{"formula": "2H-SiC", "sg": "P6_3mc", "case": "initial structure: wurtzite", "xc": "DFT (r2SCAN)", "remark": "doubtful: it includes the strain energy of another functional's geometry", "relative energy E_rel vs. the P63mc (form 1) polymorph [meV atom⁻¹]": 3.82}
{"formula": "cubic ZnS", "xc": "PET-MAD-S 1.6 (machine-learned potential)", "relative energy E_rel vs. the P63mc (form 1) polymorph [meV atom⁻¹]": -1.74}